Calculated properties

[HSE06-D3(BJ)//r2SCAN+rVV10 with a CCSD(T) cluster correction] silylated a-SiO₂ (OSiMe3: 2.1 nm⁻², OH: 2.1 nm⁻²), etch step (*O)3Si(OH) + HF(g) + H2O(g) → (*O)2SiF(OH) + *OH + H2O(g) (HF breaking the Si-O back bond, with H2O as the proton's relay), initial coordination shell of the reacting Si: 4 O at 1.60, 1.61, 1.62 and 1.65 Å, scissile bond 1.61 Å, supercell area 1.45 nm² (remark: r2SCAN+rVV10 missed its lab check on barriers; a higher saddle may lie on the way; a lower path may exist; one patch of a glass that a learned potential made; one site of one small amorphous model; the product is barely a minimum): reverse barrier from the adsorbed products = 0.06 eV
[r2SCAN] germanium dangling bond with two Si back-bonds and one Ge back-bond near the SiO₂/Si₀.₇₅Ge₀.₂₅(001) interface, Si₀.₇₅Ge₀.₂₅ relaxed, 0.9 Å into the Si0.75Ge0.25 from interface 1, total charge 0, reaction: Ge• + HCl → Ge-Cl + H (remark: one path at one site in one model; the released atom ends up bonded, not free; an end point may not be fully relaxed; more than one step, with one saddle converged; the path dips below its end; the products have a lower arrangement; not checked against measurements): barrier height for the reverse reaction = 0.48 eV
[RPBE//r2SCAN+rVV10] otherwise H-covered Si(001)-(2×1) with SB steps (nonrebonded), reaction BH2* + H* → BH* + H2(g) (elimination from an adsorbed fragment; the group's H leaves with the other site's H) at two neighbouring atoms of a step's edge (Si-BH2 and Si-H), 4.73 nm² surface cell (remark: not checked against measurements; a spin crossing wasn't calculated; other bonds change too; the path's product lies well above the lowest): reverse barrier from the adsorbed products = 0.20 eV
[r2SCAN+rVV10] an O vacancy near the interface of GeO2 on Ge(001), 2.1 Å into the amorphous GeO2 from interface 1, total charge 0, reaction: Ge-Ge + HF → Ge-F + H-Ge (remark: one path at one site in one model; not checked against measurements): barrier height for the reverse reaction = 1.59 eV
[r2SCAN] a Si dangling bond (backed by three O) near the interface of SiO2 on Si(001), 3.1 Å into the amorphous SiO2 from interface 1, total charge 0, reaction: Si• + NH3 → Si-NH2 + H (remark: one path at one site in one model; the bonds that change differ from those named; the products have a lower arrangement; not checked against measurements): barrier height for the reverse reaction = 0.21 eV
[HSE06-D3(BJ)//r2SCAN+rVV10] unmodified (1̄11) face of monoclinic-phase HfO₂, ligand transfer O* + SiF4 → O-SiF3* + F*, which hands F to a top Hf atom (originally bonded to 6 O), 1.31 nm² surface cell (remark: not checked against measurements; a higher saddle may lie on the way; the saddle covers only a later part of the step; the saddle covers only part of the step): energy barrier for the back reaction = 0.12 eV
[HSE06] a regular Si-O bond near the interface of HfO2/nitrided SiO2 on Si(001), 1.4 Å into the amorphous SiO2 from interface 2, the first interface of SiO2 with HfO2, total charge 0, reaction: Si-O + H2 → Si-H + H-O (remark: one path at one site in one model; an end point may not be fully relaxed; not checked against measurements): barrier height for the reverse reaction = 0.58 eV